First-principles data

[SG4] Ba₂InO₄(001) surface [#139], 13.2 Å film (remark: doubtful: it includes the strain energy of another functional's geometry): surface formation energy = 0.51 J m-2
[PET-OMat-S (machine-learned potential)] Ta₂Ni₃(100) surface [#129], 4.7 Å film: surface formation energy = 2.83 J m-2
[r2SCAN+D4] potassium aurate(III) [#63], (100) surface, 10.8 Å film: surface formation energy = 0.31 J m-2
[PET-OMat-S (machine-learned potential)] Co₅GeSi₄(110) surface [#83], 4.5 Å film: surface formation energy = 1.81 J m-2